PET-OMat-S+D3(BJ) (machine-learned potential) gives ordered Mg0.5Zn0.5S0.5Se0.5 (I2_12_12_1) an enthalpy of mixing ΔH_mix from the P-4m2 end members Zn2SSe and Mg2SSe of 9.943 meV/atom.